1. MgRh4Zn2In in P4/mmm: r2SCAN number of electrons in occupied 5p states per In atom 2.3, occupied In 5p band centre relative to E_F -3.61 eV